| Formula | Case | Functional | Remark | Shortest interfacial Zr-O bond, adsorbate Zr to substrate O [Å] |
|---|---|---|---|---|
| ZrCl4 adsorbed on bare RuO2(110) | coverage 0.85 per nm², intact | rev-vdW-DF2 | partly dissociated, with a bond stretched by over 18% | 2.10 |